Computed values

Formula	Space group	Case	Functional	Remark	Result
Ti4NiCu	P4/mmm	-	EAM (force field)	doubtful: it relaxed to a cell whose proportions differ from the given one's by over 8%	atomic volume 15.5 Å³ per atom
In3Ga2As5	C2	-	MACE-MPA-0 (machine-learned potential)	-	atomic volume 27.3 Å³ per atom
Mo$_3$Ag	Cmmm	-	DFT (PBEsol)	-	min. optical phonon freq. at Γ (imag. as negative) 23.31 cm-1
TiTaWRu	P4mm	-	DFT (PBEsol)	-	D(E) averaged from about 0.2 eV below to about 0.2 eV above E$_F$ 0.609 states/eV per atom; mean Fermi speed 4.531 10⁵ m/s; G$_{Hill}$ 98.88 GPa; E$_{VRH}$ 261.2 GPa; elastic stiffness constant C$_{11}$ 380.3 GPa; elastic stiffness constant C$_{12}$ 192.7 GPa
Pb$_2$SnMgTeS$_3$	P-1	-	HSE06 hybrid DFT	-	heat of formation -0.62 eV per atom
Cr$_4$Ru	I4/m	-	HSE06 hybrid DFT	-	computed energy gap 0.00 eV
Mg3Cd5Te8	Pm	neutral Mg vacancy (site 1 of 3), 32-atom cell	HSE06 hybrid DFT	-	computed largest spacing between adjacent energy levels near the Fermi level 1.331 eV; net spin magnetic moment per cell 2 Bohr magnetons; maximum site-projected spin moment 0.376 Bohr magnetons
Mn3CdGe2	P6/mmm	-	optB86b-vdW	-	net magnetization 1.27 Bohr magnetons per atom
D019 Fe3Sn	P63/mmc	In substituting for Fe, 1 in 18	DFT (PBEsol)	-	energy of substitution 1.61 eV
ordered WS$_{0.5}$SeTe$_{0.5}$	P3m1	neutral v$_\text{Se}$ center (site 1 of 2), relative to the pure elements, supercell of 24 atoms	r²SCAN+rVV10	doubtful: it includes the strain energy of another functional's geometry	defect formation energy 3.12 eV
Y$_3$PdAl$_5$	P31m	neutral Y$_\text{Al}$ center (9-fold site), calculated in a cell of 27 atoms	DFT-LDA	-	D(E) averaged from about 0.4 eV below to about 0.4 eV above E$_F$ 0.488 states/eV per atom
Al$_3$BP$_3$As	Pmm2	-	vdW-DF3-opt2	-	computed energy gap 0.57 eV